Computed values

## VTe2 [R3m], at 0.5 GPa
optPBE-vdW results
average DOS within approximately ±0.2 eV of the Fermi level: 0.376 states/eV per atom
mean carrier speed at the Fermi energy: 1.938 10⁵ m/s
spin polarisation near the Fermi level: -47.52 %
largest on-site spin moment: 0.983 μB

## ZrS [P4/nmm]
vdW-DF3-opt1 results
average DOS within approximately ±0.2 eV of the Fermi level: 0.682 states/eV per atom
mean carrier speed at the Fermi energy: 4.851 10⁵ m/s

## A15 Nb3Au
MN15-L results
average DOS within approximately ±0.2 eV of the Fermi level: 1.372 states/eV per atom

## Pd3S [Cmcm], -1% biaxial strain in the (010) plane
DFT (r2SCAN) results
average DOS within approximately ±0.2 eV of the Fermi level: 0.327 states/eV per atom
E_strained − E_unstrained: 1.580 meV atom⁻¹
average in-plane stress (tensile positive): -1.680 GPa

## La2PdAs2 [P63/mmc], at 1.5 GPa
WC results
average DOS within approximately ±0.2 eV of the Fermi level: 0.233 states/eV per atom

## Ag2S3 [R-3m], at 2.5 GPa
DFT (LDA) results
average DOS within approximately ±0.2 eV of the Fermi level: 0.443 states/eV per atom

## Zr6RuCd2 [P-62m]
WC results
average DOS within approximately ±0.2 eV of the Fermi level: 1.216 states/eV per atom

## ZrTa3C4 [C2/m], +1.6% uniaxial strain along [100]
DFT-PBEsol results
average DOS within approximately ±0.2 eV of the Fermi level: 0.296 states/eV per atom
E_strained − E_unstrained: 3.984 meV atom⁻¹
uniaxial stress (tension positive): 7.197 GPa

## TaTi2SiC4 [P3m1]
AM05 results
average DOS within approximately ±0.2 eV of the Fermi level: 0.294 states/eV per atom

## PdHg2Zn2 [R-3m]
hybrid DFT (HSE06) results
average DOS within approximately ±0.2 eV of the Fermi level: 0.239 states/eV per atom

## WTiS2Se2 [P3m1], on the lattice of WZrS2Se2
LAK results
average DOS within approximately ±0.2 eV of the Fermi level: 0.411 states/eV per atom

## SrIr2O6 [P-31m]
hybrid DFT (HSE06) results
average DOS within approximately ±0.2 eV of the Fermi level: 0.111 states/eV per atom
spin polarisation near the Fermi level: -100 %
largest on-site spin moment: 1.102 μB

## Fe3Ni2 [R-3m]
hybrid DFT (HSE06) results
average DOS within approximately ±0.2 eV of the Fermi level: 0.327 states/eV per atom
spin polarisation near the Fermi level: -35.17 %
largest on-site spin moment: 3.259 μB
experimental value: Fe0.6Ni0.4 (alloy, Fm-3m): ordered moment = 2.44 μB (polycrystal, for Fe, 298 K, disordered, neutron scattering)

## Ca4CuO5 [I4/m]
DFT (LDA) results
average DOS within approximately ±0.2 eV of the Fermi level: 0.708 states/eV per atom
largest on-site spin moment: 0.000 μB

## HgTcF6 [C2/m], +1.12% shear strain between [001] and [010]
rev-vdW-DF2 results
remark: doubtful: the average over energy may be far from the value at the Fermi level itself, and can even change the other way
average DOS within approximately ±0.2 eV of the Fermi level: 1.460 states/eV per atom

## ScPtAuCu [Pmmm], +2.25% biaxial strain in the (001) plane
PBEsol+SOC results
average DOS within approximately ±0.2 eV of the Fermi level: 0.630 states/eV per atom
mean carrier speed at the Fermi energy: 3.581 10⁵ m/s